[r2SCAN meta-GGA] In7Sn (Fm-3m): ⟨q_Bader⟩(In) = 0.02 e, ⟨q_Bader⟩(Sn) = -0.16 e
[r2SCAN meta-GGA] La2Pt3Au4 (Fmmm): ⟨q_Bader⟩(La) = 1.70 e, ⟨q_Bader⟩(Pt) = -0.52 e, ⟨q_Bader⟩(Au) = -0.46 e
[r2SCAN meta-GGA] SrCaMgGa (F-43m): ⟨q_Bader⟩(Sr) = 1.18 e, ⟨q_Bader⟩(Ca) = 1.27 e, ⟨q_Bader⟩(Mg) = -0.53 e, ⟨q_Bader⟩(Ga) = -1.92 e
[r2SCAN+U] KLiNp2Cl8 (P-1): ⟨q_Bader⟩(K) = 0.86 e, ⟨q_Bader⟩(Li) = 0.93 e, ⟨q_Bader⟩(Np) = 2.12 e, ⟨q_Bader⟩(Cl) = -0.75 e
[r2SCAN+rVV10] Cs3Ac2PaTe6 (C2/m): ⟨q_Bader⟩(Cs) = 0.75 e, ⟨q_Bader⟩(Ac) = 1.89 e, ⟨q_Bader⟩(Pa) = 1.85 e, ⟨q_Bader⟩(Te) = -1.32 e
[r2SCAN meta-GGA] ScNiPdIn (F-43m): ⟨q_Bader⟩(Sc) = 1.59 e, ⟨q_Bader⟩(Ni) = -0.68 e, ⟨q_Bader⟩(Pd) = -1.09 e, ⟨q_Bader⟩(In) = 0.17 e
[r2SCAN meta-GGA] fingerite (Cu11V6O26): ⟨q_Bader⟩(Cu) = 1.26 e, ⟨q_Bader⟩(V) = 2.25 e, ⟨q_Bader⟩(O) = -1.05 e
[r2SCAN meta-GGA] Rb2LiAl3H12 (R-3m): ⟨q_Bader⟩(Rb) = 0.85 e, ⟨q_Bader⟩(Li) = 0.89 e, ⟨q_Bader⟩(Al) = 2.36 e, ⟨q_Bader⟩(H) = -0.81 e
[r2SCAN meta-GGA] Sr2Ni7P4 (Pmn21): ⟨q_Bader⟩(Sr) = 1.37 e, ⟨q_Bader⟩(Ni) = 0.02 e, ⟨q_Bader⟩(P) = -0.72 e
[r2SCAN+rVV10] CsAgAl2Br8 (P-3): ⟨q_Bader⟩(Cs) = 0.87 e, ⟨q_Bader⟩(Ag) = 0.56 e, ⟨q_Bader⟩(Al) = 2.36 e, ⟨q_Bader⟩(Br) = -0.77 e
[r2SCAN+rVV10] CaLaNi2 (R3m): ⟨q_Bader⟩(Ca) = 1.19 e, ⟨q_Bader⟩(La) = 0.67 e, ⟨q_Bader⟩(Ni) = -0.93 e
[r2SCAN meta-GGA] Au5Zn4In (P4/mmm): ⟨q_Bader⟩(Au) = -0.63 e, ⟨q_Bader⟩(Zn) = 0.63 e, ⟨q_Bader⟩(In) = 0.62 e
[r2SCAN meta-GGA] MgPd2Al2 (P-3m1): ⟨q_Bader⟩(Mg) = 1.59 e, ⟨q_Bader⟩(Pd) = -2.33 e, ⟨q_Bader⟩(Al) = 1.53 e
[r2SCAN meta-GGA] Y5Cu3 (P-1): ⟨q_Bader⟩(Y) = 1.27 e, ⟨q_Bader⟩(Cu) = -2.12 e
[r2SCAN meta-GGA] Rb6AgF12 (R-3): ⟨q_Bader⟩(Rb) = 0.92 e, ⟨q_Bader⟩(Ag) = 1.57 e, ⟨q_Bader⟩(F) = -0.59 e
[r2SCAN meta-GGA] Ca2Y2Pt3 (R-3m): ⟨q_Bader⟩(Ca) = 1.31 e, ⟨q_Bader⟩(Y) = 1.69 e, ⟨q_Bader⟩(Pt) = -2.00 e
[r2SCAN meta-GGA] Cr2FeB2 (P4/mbm): ⟨q_Bader⟩(Cr) = 0.83 e, ⟨q_Bader⟩(Fe) = 0.17 e, ⟨q_Bader⟩(B) = -0.92 e
[r2SCAN meta-GGA] VCoRh2 (P4/mmm): ⟨q_Bader⟩(V) = 1.23 e, ⟨q_Bader⟩(Co) = 0.14 e, ⟨q_Bader⟩(Rh) = -0.68 e
[r2SCAN meta-GGA] LaSeF (lanthanum fluoroselenide) (P63/mmc): ⟨q_Bader⟩(La) = 2.08 e, ⟨q_Bader⟩(Se) = -1.25 e, ⟨q_Bader⟩(F) = -0.83 e
[r2SCAN meta-GGA] BaCu2F8 (C2): ⟨q_Bader⟩(Ba) = 1.79 e, ⟨q_Bader⟩(Cu) = 1.62 e, ⟨q_Bader⟩(F) = -0.63 e
[r2SCAN meta-GGA] MgCrON (P4/mmm): ⟨q_Bader⟩(Mg) = 1.72 e, ⟨q_Bader⟩(Cr) = 1.66 e, ⟨q_Bader⟩(O) = -1.44 e, ⟨q_Bader⟩(N) = -1.94 e
[r2SCAN+rVV10] La4GeS3 (I4/mmm): ⟨q_Bader⟩(La) = 1.59 e, ⟨q_Bader⟩(Ge) = -1.85 e, ⟨q_Bader⟩(S) = -1.51 e
[r2SCAN+rVV10] C18H12F2O6 (P21/c): ⟨q_Bader⟩(C) = 0.40 e, ⟨q_Bader⟩(H) = 0.10 e, ⟨q_Bader⟩(O) = -1.19 e, ⟨q_Bader⟩(F) = -0.70 e
[r2SCAN+rVV10] CsInAl2Br8 (R-3): ⟨q_Bader⟩(Cs) = 0.87 e, ⟨q_Bader⟩(In) = 0.78 e, ⟨q_Bader⟩(Al) = 2.36 e, ⟨q_Bader⟩(Br) = -0.80 e
[r2SCAN meta-GGA] TlGd2CuS4 (Cmcm): ⟨q_Bader⟩(Tl) = 0.66 e, ⟨q_Bader⟩(Gd) = 1.91 e, ⟨q_Bader⟩(Cu) = 0.46 e, ⟨q_Bader⟩(S) = -1.24 e
[r2SCAN meta-GGA] SrMg6In4 (P-6m2): ⟨q_Bader⟩(Sr) = 1.37 e, ⟨q_Bader⟩(Mg) = 1.37 e, ⟨q_Bader⟩(In) = -2.40 e
[r2SCAN meta-GGA] BaAgAu2Si (P4/mmm): ⟨q_Bader⟩(Ba) = 1.39 e, ⟨q_Bader⟩(Ag) = -0.31 e, ⟨q_Bader⟩(Au) = -0.87 e, ⟨q_Bader⟩(Si) = 0.66 e
[r2SCAN meta-GGA] CuSnAsSe3 (P21/m): ⟨q_Bader⟩(Cu) = 0.35 e, ⟨q_Bader⟩(Sn) = 0.92 e, ⟨q_Bader⟩(As) = 0.60 e, ⟨q_Bader⟩(Se) = -0.62 e
[r2SCAN+rVV10] Cs2AsBr5 (I4mm): ⟨q_Bader⟩(Cs) = 0.85 e, ⟨q_Bader⟩(As) = 1.03 e, ⟨q_Bader⟩(Br) = -0.55 e
[r2SCAN+rVV10] Y6Ge2SbSe3 (C2/m): ⟨q_Bader⟩(Y) = 1.75 e, ⟨q_Bader⟩(Ge) = -2.11 e, ⟨q_Bader⟩(Sb) = -1.77 e, ⟨q_Bader⟩(Se) = -1.50 e
[r2SCAN meta-GGA] Ba3P14 (P21/c): ⟨q_Bader⟩(Ba) = 1.47 e, ⟨q_Bader⟩(P) = -0.32 e
[r2SCAN meta-GGA] Ni6GeSi (P4/mmm): ⟨q_Bader⟩(Ni) = -0.12 e, ⟨q_Bader⟩(Ge) = 0.23 e, ⟨q_Bader⟩(Si) = 0.47 e